DFT results

DFT-r2SCAN run on Hf3Zr3PdSb2 [P-62m], +1.5% biaxial strain in the (0001) plane finished: strain along the (0001) plane normal = -1.325 %
SevenNet-l3i5 (machine-learned potential) run on LaBi₂ [#62] finished: lowest ω_opt(Γ) (< 0 if imaginary) = 32.62 cm^-1
DFT-r2SCAN run on TiFe₄Ir [#216], -1.2% uniaxial strain along [001] (remark: doubtful) finished: average volume per atom = 12.8 Å3/atom
DFT-PBEsol run on Ba2Al2O5 [P4/mmm] finished: bulk modulus B0 = 138 GPa
DFT (LDA) run on AuNCO [R-3] (remark: doubtful) finished: effective mass of electrons = 1.52 m₀
DFT-r2SCAN run on MoCu₃RuNi₃ [#38] finished: mean density of states in a window of roughly ±0.4 eV centred on EF = 0.843 states/eV per atom, spin polarization ratio near the Fermi energy = -20.41 %, largest atomic spin magnetic moment = 1.382 Bohr magnetons, energy relative to the ordered Pmm2 structure = -38.69 meV per atom
DFT-HSE06 run on Hf₂ZrTi₃Sn₃ [#38] finished: computed bandgap = 0.00 eV
DFT-r2SCAN run on YRuAu [#74] finished: average volume per atom = 19.1 Å3/atom
BEEF-vdW run on Hf2S2SeTe [P21/m] finished: optical reflectivity at a wavelength of 589 nm = 43.34 %, n at 589 nm = 3.153, optical constant k at λ = 589 nm = 2.239, n at 193 nm = 2.125, optical constant k at λ = 193 nm = 1.984
DFT-HSE06 run on Sc6Bi2SbTe3 [C2/m], -1.5% biaxial strain in the (001) plane finished: computed bandgap = 0.00 eV
DFT-PBEsol run on WAs [#62], +1% biaxial strain in the (001) plane finished: mean density of states in a window of roughly ±0.2 eV centred on EF = 0.452 states/eV per atom, E_strain = 2.468 meV per atom, avg. in-plane stress (+ = tension) = 2.364 GPa
DFT-PBEsol run on Mn₂Fe₃Co₅ [#123], at 12 GPa finished: average volume per atom = 9.7 Å3/atom
SCAN+rVV10 run on IrAl₂ [#225] finished: average volume per atom = 16.4 Å3/atom
DFT-r2SCAN run on CrV₂MoN₄ [#164] finished: mean density of states in a window of roughly ±0.2 eV centred on EF = 0.355 states/eV per atom
PET-OMAD-S (machine-learned potential) run on Mg₂HgC₃N₆ [#12] finished: G_VRH = 30.53 GPa, E_Hill = 82.61 GPa, Poisson's ratio (Voigt–Reuss–Hill average) = 0.353, longitudinal sound velocity vl (polycrystalline) = 5.556 km/s, polycrystalline transverse sound velocity = 2.648 km/s, Debye characteristic temperature from elastic data = 390.2 K
PET-OMAD-S (machine-learned potential) run on Y3TaO7 [Cmcm], +6.75% shear strain between [001] and [100] finished: E_strain = 17.43 meV per atom, shear stress σs = 6.417 GPa
SevenNet-0 (machine-learned potential) run on Ni₈AgAu [#10] finished: average volume per atom = 12.4 Å3/atom
r2SCAN+D3(BJ) run on InSnS₃ [#12] finished: effective mass of electrons = 0.30 m₀
DFT-HSE06 run on Ni2GeO4 [Fd-3m], at 5 GPa finished: average volume per atom = 9.7 Å3/atom
optB88-vdW run on ε1-Cu₃Ge [#59], -2% uniaxial strain along [100] finished: mean density of states in a window of roughly ±0.2 eV centred on EF = 0.271 states/eV per atom
DFT-r2SCAN run on Mg2Mo4NiRh5 [I4/mmm], +1% biaxial strain in the (001) plane finished: strain along the (001) plane normal = -1.073 %
vdW-DF3-opt2 run on W [Fd-3m], +2.25% biaxial strain in the (001) plane finished: mean density of states in a window of roughly ±0.2 eV centred on EF = 1.220 states/eV per atom, E_strain = 6.269 meV per atom, avg. in-plane stress (+ = tension) = 3.520 GPa
optB88-vdW run on LiNbTe2 [P63/mmc] finished: computed direct gap Eg,dir = 0.924 eV
DFT-PBEsol run on Zr₂FeIn₃ [#194], on the lattice of Zr2FeAl3 finished: mean density of states in a window of roughly ±0.4 eV centred on EF = 0.812 states/eV per atom, spin polarization ratio near the Fermi energy = 6.71 %, G_VRH = 118.3 GPa, E_Hill = 305.7 GPa, elastic constant C11 = 404.1 GPa, elastic constant C12 = 183.4 GPa
PET-OMat-S (machine-learned potential) run on Li8Cu [C2/m] (remark: without LO-TO splitting) finished: highest Γ-point phonon frequency = 353 cm^-1
evGW0@r2SCAN run on Ga₅H₉ [#107], at 0.5 GPa finished: computed bandgap = 4.53 eV
DFT (LDA) run on Fe₃ZnCd₂ [#123] finished: bulk modulus B0 = 152 GPa
SevenNet-l3i5 (machine-learned potential) run on InAs [#194] finished: elastic constant C44 = 5.75 GPa, Poisson's ratio (Voigt–Reuss–Hill average) = 0.432, longitudinal sound velocity vl (polycrystalline) = 3.281 km/s, polycrystalline transverse sound velocity = 1.137 km/s, Debye characteristic temperature from elastic data = 132.8 K [measured: InAs (F-43m): Poisson's ratio = 0.3, longitudinal speed of sound = 4.2 km/s, transverse speed of sound = 2.35 km/s, Debye temperature = 249 K (bulk value)]
r2SCAN+SOC run on Ta₅Ag₃ [#35] (remark: doubtful: it includes the strain energy of another functional's geometry) finished: heat of formation = 0.18 eV atom⁻¹
r2SCAN+SOC run on Ba3Sr3Pb2SbGe3 [C2] finished: mean density of states in a window of roughly ±0.4 eV centred on EF = 0.493 states/eV per atom
DFT-PBEsol run on Nb2In [I4/mmm] finished: bulk modulus B0 = 144 GPa
DFT-PBEsol run on NaAgTlAlS₄ [#82], on the lattice of CuAgTlAlS4 finished: directional harmonic mean hole mass ⟨1/mh*⟩⁻¹ = 1.193 m₀